First-principles data

According to r²SCAN, an isolated 1.14 nm thick (100) slab of Rh (rhodium) (space group Fm-3m) (6 atomic layers thick, top surface covered by an ordered chlorine overlayer at 6.9 atoms nm⁻²) (remark: magnetic here, unlike the bulk, perhaps spuriously) has a geometry-optimised interlayer separation (layers 1 and 2 from the top) of 1.859 angstrom, a geometry-optimised interlayer separation (layers 2 and 3 from the top) of 1.901 angstrom and a geometry-optimised interlayer separation (layers 3 and 4 from the top) of 1.918 angstrom.